Compound  Space group  Functional  Mean E_vac for a set of vacancies [eV]
orthorhombic Sr3CuZn2Si3  Cmcm, No. 63  DFT (LDA)  1.99
Zr5Ge3  Pnma  DFT (r2SCAN)  2.11